Q: What does PBEsol ΔSCF on r2SCAN+rVV10 geometries give for a surface Si atom (bonded to 3 Si, and to C of the adsorbate; 0.4 Å below the adsorbate-free surface's top heavy atom; one of 2 alike) beside intact adsorbed MgCp2 on bare Si(100), with buckled dimers (p(2×2)) (coverage 0.85 per nm²) (remark: its lab check passed, but had no case like this; partly dissociated, with a bond stretched by over 18%)?
A: The Si 2p3/2 BE (vs. E_vac of the adsorbate-free surface, one-point calibration to experiment) is 104.69 eV and the Si 2p3/2 binding energy shift relative to the substrate peak is 0.35 eV.

Q: What does PBEsol ΔSCF on r2SCAN+rVV10 geometries give for a surface Si atom (bonded to 4 O, and to S of the adsorbate; 1.5 Å below the adsorbate-free surface's top heavy atom) beside intact adsorbed HexSH on dehydrated amorphous SiO2 surface exposing strained silicon atoms and bearing 1.4 free OH groups per square nanometer (adsorption density 0.69 nm⁻²) (remark: its lab check passed, but had no case like this; one small patch, and a learned potential made the glass; the surface is metastable, as it has a lower form)?
A: The Si 2p3/2 BE (vs. E_vac of the adsorbate-free surface, one-point calibration to experiment) is 108.95 eV and the Si 2p3/2 binding energy shift relative to the substrate peak is 0.37 eV.

Q: What does RPBE ΔSCF on r2SCAN+rVV10 geometries give for a surface Si atom (bonded to 3 Co and 3 Si, and to F of the adsorbate; 0.1 Å below the adsorbate-free surface's top heavy atom; one of 2 alike) beside reacted SF4 (split into FS (on Co and Si) and 3 × F (on Si)) on bare CoSi2(111), ending in a Si-Co-Si trilayer (coverage 0.91 per nm²) (remark: its lab check passed, but had no case like this; other products may be lower)?
A: The Fermi-referenced Si 2p3/2 XPS binding energy calibrated to a single measured peak is 99.99 eV and the Si 2p3/2 binding energy shift relative to the substrate peak is 0.49 eV.

Q: What does PBEsol ΔSCF on r2SCAN+rVV10 geometries give for a surface Si atom (bonded to 4 Ni and Si, and to Al of the adsorbate; 0.1 Å above the adsorbate-free surface's top heavy atom) beside reacted AlH3(NMe3) (split into C3H11AlN (on Ni and Si) and H (on Si)) on bare NiSi(010), in the setting Pnma, whose b is the shortest axis (coverage 0.89 per nm²) (remark: its lab check passed, but had no case like this; the thin slab distorts; the surface is metastable, as it has a lower form; other products may be lower)?
A: The Fermi-referenced Si 2p3/2 XPS binding energy calibrated to a single measured peak is 99.13 eV and the Si 2p3/2 binding energy shift relative to the substrate peak is -0.63 eV.